Calculated properties

Q: What does transition-state theory on r2SCAN+rVV10 give for the reaction WF6 → WF5* + F* (dissociative adsorption) on adsorbate-free InAs(110) (1.57 nm² cell) (remark: this method missed its lab check on barriers)?
A: The log10 of the rate of crossing the barrier in s⁻¹ (from the gas at 1 Torr, per free site, 100 °C) is -3.2, the log10 of the rate of crossing the barrier in s⁻¹ (from the gas at 1 Torr, per free site, 200 °C) is -2.3, the log10 of the rate of crossing the barrier in s⁻¹ (from the gas at 1 Torr, per free site, 300 °C) is -1.6, the log10 of the rate of crossing the barrier in s⁻¹ (from the gas at 1 Torr, per free site, 400 °C) is -1.1, the log10 of the rate constant of crossing the barrier in s⁻¹ (from the adsorbed state, 100 °C) is 0.3 and the log10 of the rate constant of crossing the barrier in s⁻¹ (from the adsorbed state, 200 °C) is 2.9.

Q: What does transition-state theory on ωB97M-V//r2SCAN+rVV10 with a CCSD(T) cluster correction give for the ligand transfer F* + GaCl3 → Cl* + GaFCl2, which hands Cl to a top Si atom (originally bonded to 3 O and 1 F) on amorphous SiO2 with 4.1 F per nm² (1.45 nm² cell) (remark: r2SCAN+rVV10 missed its lab check on barriers; one patch of a glass that a learned potential made; the products lie above the transition state; the surface is metastable, as it has a lower form)?
A: The log10 of the rate of crossing the barrier in s⁻¹ (from the gas at 1 Torr, per free site, 150 °C) is -8.7, the log10 of the rate of crossing the barrier in s⁻¹ (from the gas at 1 Torr, per free site, 250 °C) is -6.9, the log10 of the rate of crossing the barrier in s⁻¹ (from the gas at 1 Torr, per free site, 350 °C) is -5.6, the log10 of the rate constant of crossing the barrier in s⁻¹ (from the adsorbed state, 150 °C) is -4.3, the log10 of the rate constant of crossing the barrier in s⁻¹ (from the adsorbed state, 250 °C) is -1.3 and the log10 of the rate constant of crossing the barrier in s⁻¹ (from the adsorbed state, 350 °C) is 0.8.

Q: What does transition-state theory on ωB97M-V//r2SCAN+rVV10 give for the reaction O-H* + Si2Cl6 → O-Si(SiCl3)Cl2* + HCl (first ligand exchange; SiCl3 = trichlorosilyl) on hydroxylated rutile SnO<sub>2</sub>(110) with terminal OH at 4.7 nm⁻² and bridging OH at 4.7 nm⁻² (1.29 nm² cell) (remark: r2SCAN+rVV10 missed its lab check on barriers; a barrierless path may exist; sensitive to the slab's thickness)?
A: The log10 of the rate of crossing the barrier in s⁻¹ (from the gas at 1 Torr, per free site, 100 °C) is 1.8, the log10 of the rate of crossing the barrier in s⁻¹ (from the gas at 1 Torr, per free site, 200 °C) is 1.3, the log10 of the rate of crossing the barrier in s⁻¹ (from the gas at 1 Torr, per free site, 300 °C) is 1.0, the log10 of the rate of crossing the barrier in s⁻¹ (from the gas at 1 Torr, per free site, 400 °C) is 0.8, the log10 of the rate constant of crossing the barrier in s⁻¹ (from the adsorbed state, 100 °C) is 7.5 and the log10 of the rate constant of crossing the barrier in s⁻¹ (from the adsorbed state, 200 °C) is 8.3.

Task: estimate the transition-state theory on RPBE//r2SCAN+rVV10 result for the etch step (*Ge)2GeF2 + H2O(g) → (*Ge)GeF2(OH) + *GeH (H2O breaking the Ge-Ge back bond; once the site has reacted with 1 HF) on H-terminated Ge(111) (one H per surface Ge atom) (1.25 nm² cell) (remark: r2SCAN+rVV10 missed its lab check on barriers).
Answer: log10 of the rate of crossing the barrier in s⁻¹ (from the gas at 1 Torr, per free site, 25 °C) -22.8, log10 of the rate of crossing the barrier in s⁻¹ (from the gas at 1 Torr, per free site, 250 °C) -12.1 and log10 of the rate of crossing the barrier in s⁻¹ (from the gas at 1 Torr, per free site, 600 °C) -6.2

Q: What does transition-state theory on HSE06-D3(BJ)//r2SCAN+rVV10 with a ωB97M-V cluster correction give for the etch step Cl2(g) → Cl (held as an anion, near the surface but with no covalent bond to it) + Cl (on the site's neighbour Si and the site's own Si), with the surface's Si-Si (the named bond) parted (the first reaction of Cl2 near the Si-Si back bond of (*Ge)(*Si)SiCl2; once the site has reacted with 1 Cl2; Ge in place of one of the site's Si neighbours) on Si(100)-(2×1), with one Cl on each dimer atom (1.18 nm² cell) (remark: r2SCAN+rVV10 missed its lab check on barriers; another bond may react more easily; includes the strain of a crowded layer)?
A: The log10 of the rate of crossing the barrier in s⁻¹ (from the gas at 1 Torr, per free site, 25 °C) is -14.1, the log10 of the rate of crossing the barrier in s⁻¹ (from the gas at 1 Torr, per free site, 250 °C) is -6.9, the log10 of the rate of crossing the barrier in s⁻¹ (from the gas at 1 Torr, per free site, 600 °C) is -3.0, the log10 of the rate constant of crossing the barrier in s⁻¹ (from the adsorbed state, 25 °C) is -7.3 and the log10 of the rate constant of crossing the barrier in s⁻¹ (from the adsorbed state, 250 °C) is 1.0.

Q: What does transition-state theory on RPBE//r2SCAN+rVV10 give for the reaction AsH3(g) + Cl* → AsH2* + HCl(g) (exchange with a surface group; the molecule's H atom bonds to the surface group's Cl atom, and the rest of the molecule stays on the surface) at a surface In atom on otherwise clean InSb(110) (a neighbouring Sb bears H, 1.80 nm² cell) (remark: not checked against measurements; a higher saddle may lie on the way; the barrier may be largely the molecule's release from another site)?
A: The log10 of the rate of crossing the barrier in s⁻¹ (from the gas at 1 Torr, per free site, 300 °C) is -11.3, the log10 of the rate of crossing the barrier in s⁻¹ (from the gas at 1 Torr, per free site, 400 °C) is -9.1 and the log10 of the rate of crossing the barrier in s⁻¹ (from the gas at 1 Torr, per free site, 500 °C) is -7.5.

Q: What does transition-state theory on HSE06-D3(BJ)//r2SCAN+rVV10 give for the reaction PH3(g) → PH2* + H* (dissociative adsorption) at the two atoms of one dimer (bare C and bare C) on otherwise H-covered C(001)-2×1 (diamond) (1.01 nm² cell) (remark: r2SCAN+rVV10 missed its lab check on barriers; a lower path may exist)?
A: The log10 of the rate of crossing the barrier in s⁻¹ (from the gas at 1 Torr, per free site, 700 °C) is 3.3, the log10 of the rate of crossing the barrier in s⁻¹ (from the gas at 1 Torr, per free site, 900 °C) is 3.4 and the log10 of the rate of crossing the barrier in s⁻¹ (from the gas at 1 Torr, per free site, 1100 °C) is 3.6.

Task: estimate the transition-state theory on r2SCAN+rVV10 result for the ligand transfer F* + B(CH3)3 → CH3* + BF(CH3)2, which hands CH3 to a top Hf atom (originally bonded to 5 F and 1 O) on am-HfO<sub>2</sub> with 6.7 F per nm² of surface (1.19 nm² cell) (remark: this method missed its lab check on barriers; a lower path may exist; one patch of a glass that a learned potential made; the products lie above the transition state; the surface is metastable, as it has a lower form).
Answer: log10 of the rate of crossing the barrier in s⁻¹ (from the gas at 1 Torr, per free site, 150 °C) -4.8, log10 of the rate of crossing the barrier in s⁻¹ (from the gas at 1 Torr, per free site, 250 °C) -3.9, log10 of the rate of crossing the barrier in s⁻¹ (from the gas at 1 Torr, per free site, 350 °C) -3.3, log10 of the rate constant of crossing the barrier in s⁻¹ (from the adsorbed state, 150 °C) 1.4, log10 of the rate constant of crossing the barrier in s⁻¹ (from the adsorbed state, 250 °C) 3.7 and log10 of the rate constant of crossing the barrier in s⁻¹ (from the adsorbed state, 350 °C) 5.2

Q: What does transition-state theory on rev-vdW-DF2//r2SCAN+rVV10 give for the ligand transfer Cl* + Hhfac → hfac* + HCl, which hands hfac to the added Co atom (originally bonded to 4 Cl) on CoCl<sub>2</sub>(10-14) with one added CoCl<sub>2</sub> unit (1.49 nm² cell) (remark: r2SCAN+rVV10 missed its lab check on barriers; a higher saddle may lie on the way)?
A: The log10 of the rate of crossing the barrier in s⁻¹ (from the gas at 1 Torr, per free site, 150 °C) is 2.2, the log10 of the rate of crossing the barrier in s⁻¹ (from the gas at 1 Torr, per free site, 250 °C) is 1.6, the log10 of the rate of crossing the barrier in s⁻¹ (from the gas at 1 Torr, per free site, 350 °C) is 1.3, the log10 of the rate constant of crossing the barrier in s⁻¹ (from the adsorbed state, 150 °C) is 6.7, the log10 of the rate constant of crossing the barrier in s⁻¹ (from the adsorbed state, 250 °C) is 7.8 and the log10 of the rate constant of crossing the barrier in s⁻¹ (from the adsorbed state, 350 °C) is 8.6.

Q: What does transition-state theory on HSE06-D3(BJ)//r2SCAN+rVV10 with a CCSD(T) cluster correction give for the etch step (*Ge)(*Si)GeF2 + HF(g) → (*Ge)GeF3 + *SiH (HF breaking the Ge-Si back bond; once the site has reacted with 1 F2) on Si0.5Ge0.5(100)-(2×1), with one F on each dimer atom (at the Ge that starts bonded to F at 1.72, F at 1.78, Si at 2.40 and Ge at 2.43 Å, whose 2.40 Å bond breaks, 1.22 nm² cell) (remark: r2SCAN+rVV10 missed its lab check on barriers; one random arrangement of the alloy)?
A: The log10 of the rate of crossing the barrier in s⁻¹ (from the gas at 1 Torr, per free site, 25 °C) is -28.4, the log10 of the rate of crossing the barrier in s⁻¹ (from the gas at 1 Torr, per free site, 250 °C) is -15.1, the log10 of the rate of crossing the barrier in s⁻¹ (from the gas at 1 Torr, per free site, 600 °C) is -7.8, the log10 of the rate constant of crossing the barrier in s⁻¹ (from the adsorbed state, 25 °C) is -24.9, the log10 of the rate constant of crossing the barrier in s⁻¹ (from the adsorbed state, 250 °C) is -8.8 and the log10 of the rate constant of crossing the barrier in s⁻¹ (from the adsorbed state, 600 °C) is -0.1.

Task: estimate the transition-state theory on HSE06-D3(BJ)//r2SCAN+rVV10 result for the reaction NH2N(CH3)2(g) → NH2* + N(CH3)2* (dissociative adsorption; NH2 goes to the In atom and N(CH3)2 to the N atom) at two bonded surface atoms (bare In and bare N) on clean (10-10) surface of InN (1.61 nm² cell) (remark: r2SCAN+rVV10 missed its lab check on barriers; a carrier lies partly on the slab's underside; a higher saddle may lie on the way; its electronic state is in doubt).
Answer: log10 of the rate of crossing the barrier in s⁻¹ (from the gas at 1 Torr, per free site, 550 °C) -5.2, log10 of the rate of crossing the barrier in s⁻¹ (from the gas at 1 Torr, per free site, 700 °C) -4.3, log10 of the rate constant of crossing the barrier in s⁻¹ (from the adsorbed state, 400 °C) -7.6, log10 of the rate constant of crossing the barrier in s⁻¹ (from the adsorbed state, 550 °C) -3.8 and log10 of the rate constant of crossing the barrier in s⁻¹ (from the adsorbed state, 700 °C) -1.2

Q: What does transition-state theory on ωB97M-V//r2SCAN+rVV10 with a CCSD(T) cluster correction give for the reaction SiH2Cl2(g) + Cl* → H* + SiHCl3(g) (exchange with a surface group; the two bonds swap partners) at a surface Sn atom next to Ge on Cl-covered Ge(001)-2×1 (2.56 nm² cell) (remark: not checked against measurements)?
A: The log10 of the rate of crossing the barrier in s⁻¹ (from the gas at 1 Torr, per free site, 300 °C) is -9.9, the log10 of the rate of crossing the barrier in s⁻¹ (from the gas at 1 Torr, per free site, 400 °C) is -8.3, the log10 of the rate of crossing the barrier in s⁻¹ (from the gas at 1 Torr, per free site, 500 °C) is -7.0, the log10 of the rate constant of crossing the barrier in s⁻¹ (from the adsorbed state, 300 °C) is -0.8, the log10 of the rate constant of crossing the barrier in s⁻¹ (from the adsorbed state, 400 °C) is 1.1 and the log10 of the rate constant of crossing the barrier in s⁻¹ (from the adsorbed state, 500 °C) is 2.5.

Task: estimate the transition-state theory on rev-vdW-DF2//r2SCAN+rVV10 result for the etch step (*N)(*O)2SiF + HF(g) → (*O)2SiF2 + *NH (HF breaking the Si-N back bond) on amorphous Si<sub>2</sub>N<sub>2</sub>O with NH<sub>2</sub>, OH and NH surface densities of 1.7, 3.4 and 3.4 nm⁻², respectively (at the Si that starts bonded to F at 1.59, O at 1.62, O at 1.62 and N at 1.70 Å, whose 1.70 Å bond breaks, 1.18 nm² cell) (remark: r2SCAN+rVV10 missed its lab check on barriers; its edge-sharing tetrahedra may be unusually reactive; one patch of a glass that a learned potential made; one site of one small amorphous model; the surface is metastable, as it has a lower form).
Answer: log10 of the rate of crossing the barrier in s⁻¹ (from the gas at 1 Torr, per free site, 250 °C) -3.6, log10 of the rate of crossing the barrier in s⁻¹ (from the gas at 1 Torr, per free site, 600 °C) -1.0, log10 of the rate constant of crossing the barrier in s⁻¹ (from the adsorbed state, 25 °C) -10.7, log10 of the rate constant of crossing the barrier in s⁻¹ (from the adsorbed state, 250 °C) -0.6 and log10 of the rate constant of crossing the barrier in s⁻¹ (from the adsorbed state, 600 °C) 4.8

Task: estimate the transition-state theory on ωB97M-V//r2SCAN+rVV10 result for the ligand transfer F* + BI3 → I* + BFI2, which hands I to a top Al atom (originally bonded to 3 O and 3 F) on F-terminated α-Al<sub>2</sub>O<sub>3</sub>(0001) (15.3 F/nm²) (1.37 nm² cell) (remark: r2SCAN+rVV10 missed its lab check on barriers; a surface atom is also pulled from its site).
Answer: log10 of the rate of crossing the barrier in s⁻¹ (from the gas at 1 Torr, per free site, 150 °C) -27.8, log10 of the rate of crossing the barrier in s⁻¹ (from the gas at 1 Torr, per free site, 250 °C) -22.3, log10 of the rate of crossing the barrier in s⁻¹ (from the gas at 1 Torr, per free site, 350 °C) -18.6, log10 of the rate constant of crossing the barrier in s⁻¹ (from the adsorbed state, 150 °C) -20.3, log10 of the rate constant of crossing the barrier in s⁻¹ (from the adsorbed state, 250 °C) -13.9 and log10 of the rate constant of crossing the barrier in s⁻¹ (from the adsorbed state, 350 °C) -9.6

Task: estimate the transition-state theory on HSE06-D3(BJ)//r2SCAN+rVV10 result for the etch step (*N)2(*NH)SiH + HF(g) → (*N)2SiHF···*NH2 (HF adding across the Si-N back bond (to *NH)) on β-Si<sub>3</sub>N<sub>4</sub>(0001) with 6.0 Si-H and 6.0 NH per nm² (1.50 nm² cell) (remark: r2SCAN+rVV10 missed its lab check on barriers).
Answer: log10 of the rate of crossing the barrier in s⁻¹ (from the gas at 1 Torr, per free site, 25 °C) -10.4, log10 of the rate of crossing the barrier in s⁻¹ (from the gas at 1 Torr, per free site, 250 °C) -5.0, log10 of the rate of crossing the barrier in s⁻¹ (from the gas at 1 Torr, per free site, 600 °C) -2.1, log10 of the rate constant of crossing the barrier in s⁻¹ (from the adsorbed state, 25 °C) -7.6, log10 of the rate constant of crossing the barrier in s⁻¹ (from the adsorbed state, 250 °C) 0.9 and log10 of the rate constant of crossing the barrier in s⁻¹ (from the adsorbed state, 600 °C) 5.3

Task: estimate the transition-state theory on r2SCAN+rVV10 result for the ligand transfer F* + SiHCl(CH3)2 → H* + SiFCl(CH3)2, which hands H to a top Al atom (originally bonded to 5 F) on α-AlF<sub>3</sub>(01-12) at the pentacoordinated surface site (1.92 nm² cell) (remark: this method missed its lab check on barriers; a lower path may exist).
Answer: log10 of the rate of crossing the barrier in s⁻¹ (from the gas at 1 Torr, per free site, 150 °C) -13.1, log10 of the rate of crossing the barrier in s⁻¹ (from the gas at 1 Torr, per free site, 250 °C) -10.7, log10 of the rate of crossing the barrier in s⁻¹ (from the gas at 1 Torr, per free site, 350 °C) -9.0, log10 of the rate constant of crossing the barrier in s⁻¹ (from the adsorbed state, 150 °C) -12.6, log10 of the rate constant of crossing the barrier in s⁻¹ (from the adsorbed state, 250 °C) -7.9 and log10 of the rate constant of crossing the barrier in s⁻¹ (from the adsorbed state, 350 °C) -4.7

Q: What does transition-state theory on rev-vdW-DF2//r2SCAN+rVV10 give for the ligand transfer Cl* + Zn(CH3)2 → CH3* + ZnCl(CH3), which hands CH3 to a top Cu atom (originally bonded to 3 Cl) on CuCl(110) (1.60 nm² cell) (remark: r2SCAN+rVV10 missed its lab check on barriers; a lower path may exist; the products lie above the transition state; the whole slab distorted, so it may not be the real surface)?
A: The log10 of the rate of crossing the barrier in s⁻¹ (from the gas at 1 Torr, per free site, 150 °C) is -2.0, the log10 of the rate of crossing the barrier in s⁻¹ (from the gas at 1 Torr, per free site, 250 °C) is -1.4, the log10 of the rate of crossing the barrier in s⁻¹ (from the gas at 1 Torr, per free site, 350 °C) is -0.9, the log10 of the rate constant of crossing the barrier in s⁻¹ (from the adsorbed state, 150 °C) is 5.5, the log10 of the rate constant of crossing the barrier in s⁻¹ (from the adsorbed state, 250 °C) is 7.1 and the log10 of the rate constant of crossing the barrier in s⁻¹ (from the adsorbed state, 350 °C) is 8.2.

Task: estimate the transition-state theory on RPBE//r2SCAN+rVV10 result for the ligand transfer O* + CF4 → O-CF3* + F*, which hands F to a top Ti atom (originally bonded to 5 O) on bare anatase TiO2(101) (1.55 nm² cell) (remark: not checked against measurements).
Answer: log10 of the rate of crossing the barrier in s⁻¹ (from the gas at 1 Torr, per free site, 150 °C) -30.2, log10 of the rate of crossing the barrier in s⁻¹ (from the gas at 1 Torr, per free site, 250 °C) -23.9 and log10 of the rate of crossing the barrier in s⁻¹ (from the gas at 1 Torr, per free site, 350 °C) -19.7

Task: estimate the transition-state theory on r2SCAN+rVV10 result for the reaction AsH3(g) → AsH2* + H* (dissociative adsorption; AsH2 goes to the Ga atom and H to the Sb atom) at two bonded surface atoms (bare Ga and bare Sb) on clean (110) surface of GaAs (1.35 nm² cell) (remark: this method missed its lab check on barriers).
Answer: log10 of the rate of crossing the barrier in s⁻¹ (from the gas at 1 Torr, per free site, 400 °C) -0.8, log10 of the rate of crossing the barrier in s⁻¹ (from the gas at 1 Torr, per free site, 550 °C) -0.1, log10 of the rate of crossing the barrier in s⁻¹ (from the gas at 1 Torr, per free site, 700 °C) 0.4, log10 of the rate constant of crossing the barrier in s⁻¹ (from the adsorbed state, 400 °C) 5.0, log10 of the rate constant of crossing the barrier in s⁻¹ (from the adsorbed state, 550 °C) 6.5 and log10 of the rate constant of crossing the barrier in s⁻¹ (from the adsorbed state, 700 °C) 7.5

Task: estimate the transition-state theory on RPBE//r2SCAN+rVV10 result for the reaction N2H4(g) + C2H5* → N2H3* + C2H6(g) (exchange with a surface group; the molecule's H atom bonds to the surface group's C atom, and the rest of the molecule stays on the surface) at a surface Ga atom on (0001) surface of GaN, hydrogen-terminated away from the reaction site (H on three top atoms in four, a neighbouring Ga bears H, 1.05 nm² cell) (remark: not checked against measurements; the barrier may be largely the molecule's release from another site).
Answer: log10 of the rate of crossing the barrier in s⁻¹ (from the gas at 1 Torr, per free site, 700 °C) -0.4, log10 of the rate of crossing the barrier in s⁻¹ (from the gas at 1 Torr, per free site, 900 °C) 0.0, log10 of the rate of crossing the barrier in s⁻¹ (from the gas at 1 Torr, per free site, 1100 °C) 0.3, log10 of the rate constant of crossing the barrier in s⁻¹ (from the adsorbed state, 700 °C) 6.4, log10 of the rate constant of crossing the barrier in s⁻¹ (from the adsorbed state, 900 °C) 7.5 and log10 of the rate constant of crossing the barrier in s⁻¹ (from the adsorbed state, 1100 °C) 8.3

Q: What does transition-state theory on r2SCAN+rVV10 give for the ligand transfer F* + HBr → Br* + HF, which hands Br to a top Li atom (originally bonded to 5 F) on LiF(100) surface (1.18 nm² cell) (remark: this method missed its lab check on barriers; a lower path may exist; the saddle may be that of another motion)?
A: The log10 of the rate of crossing the barrier in s⁻¹ (from the gas at 1 Torr, per free site, 150 °C) is -3.7, the log10 of the rate of crossing the barrier in s⁻¹ (from the gas at 1 Torr, per free site, 250 °C) is -2.4, the log10 of the rate of crossing the barrier in s⁻¹ (from the gas at 1 Torr, per free site, 350 °C) is -1.6, the log10 of the rate constant of crossing the barrier in s⁻¹ (from the adsorbed state, 150 °C) is 2.8, the log10 of the rate constant of crossing the barrier in s⁻¹ (from the adsorbed state, 250 °C) is 4.7 and the log10 of the rate constant of crossing the barrier in s⁻¹ (from the adsorbed state, 350 °C) is 6.0.

Task: estimate the transition-state theory on HSE06-D3(BJ)//r2SCAN+rVV10 result for the etch step *AsH + HF(g) → F (on 1 Ga) + *AsH-H (HF splitting its H-F bond; once the site has reacted with 1 HF) on bare In0.5Ga0.5As(110) (1.46 nm² cell) (remark: not checked against measurements; a lower path may exist; the alloy is an ordered stand-in).
Answer: log10 of the rate of crossing the barrier in s⁻¹ (from the gas at 1 Torr, per free site, 250 °C) -0.8, log10 of the rate of crossing the barrier in s⁻¹ (from the gas at 1 Torr, per free site, 600 °C) 1.3, log10 of the rate constant of crossing the barrier in s⁻¹ (from the adsorbed state, 25 °C) -10.2, log10 of the rate constant of crossing the barrier in s⁻¹ (from the adsorbed state, 250 °C) 0.6 and log10 of the rate constant of crossing the barrier in s⁻¹ (from the adsorbed state, 600 °C) 6.4

Q: What does transition-state theory on HSE06-D3(BJ)//r2SCAN+rVV10 give for the etch step NF3(g) → F (on 1 Ga) + NF2 (on 1 Sb) (NF3 breaking its N-F bond) on bare GaSb(110) slab (1.58 nm² cell) (remark: not checked against measurements)?
A: The log10 of the rate of crossing the barrier in s⁻¹ (from the gas at 1 Torr, per free site, 25 °C) is -0.4, the log10 of the rate of crossing the barrier in s⁻¹ (from the gas at 1 Torr, per free site, 250 °C) is 0.9, the log10 of the rate of crossing the barrier in s⁻¹ (from the gas at 1 Torr, per free site, 600 °C) is 1.8, the log10 of the rate constant of crossing the barrier in s⁻¹ (from the adsorbed state, 25 °C) is 7.8 and the log10 of the rate constant of crossing the barrier in s⁻¹ (from the adsorbed state, 250 °C) is 9.7.

Q: What does transition-state theory on rev-vdW-DF2//r2SCAN+rVV10 give for the reaction NH3 → NH2* + H* (dissociative adsorption) on bare Pd(111) facet (1.05 nm² cell) (remark: r2SCAN+rVV10 missed its lab check on barriers; its electronic state is in doubt)?
A: The log10 of the rate of crossing the barrier in s⁻¹ (from the gas at 1 Torr, per free site, 200 °C) is -1.1, the log10 of the rate of crossing the barrier in s⁻¹ (from the gas at 1 Torr, per free site, 300 °C) is -0.4, the log10 of the rate of crossing the barrier in s⁻¹ (from the gas at 1 Torr, per free site, 400 °C) is 0.2, the log10 of the rate constant of crossing the barrier in s⁻¹ (from the adsorbed state, 100 °C) is -4.3, the log10 of the rate constant of crossing the barrier in s⁻¹ (from the adsorbed state, 200 °C) is -0.7 and the log10 of the rate constant of crossing the barrier in s⁻¹ (from the adsorbed state, 300 °C) is 1.7.

Task: estimate the transition-state theory on r2SCAN+rVV10 result for the reaction (O)2InMe* + H2O → (O)2In(OH)* + CH4 (co-reactant's ligand exchange; following O-H* + InMe3 → O-InMe2* + CH4 and then O-H* + O-InMe2* → (O)2InMe* + CH4; the grafted In is bonded to three O of the surface) on hydroxylated bixbyite In<sub>2</sub>O<sub>3</sub>(111) with 3.4 bridging OH/nm² (1.78 nm² cell) (remark: this method missed its lab check on barriers; the barrier may be largely the molecule's release from another site).
Answer: log10 of the rate of crossing the barrier in s⁻¹ (from the gas at 1 Torr, per free site, 200 °C) -6.7, log10 of the rate of crossing the barrier in s⁻¹ (from the gas at 1 Torr, per free site, 300 °C) -5.1, log10 of the rate of crossing the barrier in s⁻¹ (from the gas at 1 Torr, per free site, 400 °C) -4.0, log10 of the rate constant of crossing the barrier in s⁻¹ (from the adsorbed state, 100 °C) -10.1, log10 of the rate constant of crossing the barrier in s⁻¹ (from the adsorbed state, 200 °C) -5.1 and log10 of the rate constant of crossing the barrier in s⁻¹ (from the adsorbed state, 300 °C) -1.8

Q: What does transition-state theory on HSE06-D3(BJ)//r2SCAN+rVV10 give for the ligand transfer F* + SiHCl(CH3)2 → H* + SiFCl(CH3)2, which hands H to a top Zr atom (originally bonded to 5 F and 3 O) on m-ZrO<sub>2</sub>(-111) fluorinated to 18.0 F per nm² (1.33 nm² cell) (remark: r2SCAN+rVV10 missed its lab check on barriers; the products lie above the transition state; the starting site has a lower form; the surface is metastable, as it has a lower form)?
A: The log10 of the rate of crossing the barrier in s⁻¹ (from the gas at 1 Torr, per free site, 150 °C) is -5.6, the log10 of the rate of crossing the barrier in s⁻¹ (from the gas at 1 Torr, per free site, 250 °C) is -4.6, the log10 of the rate of crossing the barrier in s⁻¹ (from the gas at 1 Torr, per free site, 350 °C) is -3.9, the log10 of the rate constant of crossing the barrier in s⁻¹ (from the adsorbed state, 150 °C) is -1.7, the log10 of the rate constant of crossing the barrier in s⁻¹ (from the adsorbed state, 250 °C) is 0.8 and the log10 of the rate constant of crossing the barrier in s⁻¹ (from the adsorbed state, 350 °C) is 2.5.

Task: estimate the transition-state theory on RPBE//r2SCAN+rVV10 result for the reaction SiH2Cl2 → SiH2Cl* + Cl* (dissociative adsorption) on bare Au(111) (1.16 nm² cell) (remark: r2SCAN+rVV10 missed its lab check on barriers; a lower path may exist).
Answer: log10 of the rate of crossing the barrier in s⁻¹ (from the gas at 1 Torr, per free site, 100 °C) -25.3, log10 of the rate of crossing the barrier in s⁻¹ (from the gas at 1 Torr, per free site, 200 °C) -19.7, log10 of the rate of crossing the barrier in s⁻¹ (from the gas at 1 Torr, per free site, 300 °C) -16.0 and log10 of the rate of crossing the barrier in s⁻¹ (from the gas at 1 Torr, per free site, 400 °C) -13.4

Task: estimate the transition-state theory on RPBE//r2SCAN+rVV10 result for the reaction O-WCl4* + H2O → O-WCl3(OH)* + HCl (co-reactant's ligand exchange; following O-H* + WCl5 → O-WCl4* + HCl; the grafted W is bonded to one O and one OH of the surface) on amorphous InGaZnO<sub>4</sub> with a surface OH concentration of 6.9 per nm² (1.16 nm² cell) (remark: r2SCAN+rVV10 missed its lab check on barriers; a higher saddle may lie on the way; a lower path may exist; one patch of a glass that a learned potential made; the barrier may be largely the molecule's release from another site; the reference surface relaxed to a lower form; the starting fragment isn't quite the equation's).
Answer: log10 of the rate of crossing the barrier in s⁻¹ (from the gas at 1 Torr, per free site, 200 °C) -9.3, log10 of the rate of crossing the barrier in s⁻¹ (from the gas at 1 Torr, per free site, 300 °C) -7.5, log10 of the rate of crossing the barrier in s⁻¹ (from the gas at 1 Torr, per free site, 400 °C) -6.2, log10 of the rate constant of crossing the barrier in s⁻¹ (from the adsorbed state, 100 °C) -3.4, log10 of the rate constant of crossing the barrier in s⁻¹ (from the adsorbed state, 200 °C) 0.0 and log10 of the rate constant of crossing the barrier in s⁻¹ (from the adsorbed state, 300 °C) 2.2